First-principles data

| crystal | symmetry | functional | remark | result |
|---|---|---|---|---|
| orthorhombic BaY2CoO5 | #62 | r²SCAN+U | - | splitting between the top valence band and the next same-spin band 0.00 eV |
| tetragonal Cr2Pt9Zn | #123 | r2SCAN meta-GGA | - | magnitude of the Cr spin magnetic moment with spin-orbit coupling 3.10 Bohr magnetons |
| cubic Ni2CoAl | #216 | r2SCAN meta-GGA | - | 450 nm reflectance 53 %; 550 nm reflectance 54 %; 633 nm reflectance 66 %; 650 nm reflectance 67 % |
| monoclinic TlAg3Br2Cl6 | #12 | HSE06 hybrid DFT | - | computed minimum direct energy gap 0.75 eV |
| orthorhombic ScHf | #59 | r2SCAN meta-GGA | - | bulk resistivity times mean free path along the axis where the product is largest 16.8 ×10⁻¹⁶ Ω m² |
| monoclinic Tb2Fe12P7 | #6 | r2SCAN meta-GGA | 4f moments left out | normalized volume derivative of the magnetic moment, (V/M)(dM/dV) 2.07; bulk modulus B 119 GPa |
| monoclinic NiRh | #12 | r2SCAN meta-GGA | - | computed band-gap energy 0.0 eV |
| monoclinic AgInAl4Te8 | #5 | r²SCAN+rVV10 | - | elastic constant C44 26.1 GPa; elastic constant C55 13.2 GPa; elastic constant C66 26.5 GPa; elastic constant C15 0.6 GPa; elastic constant C25 0.1 GPa; elastic constant C35 -0.5 GPa |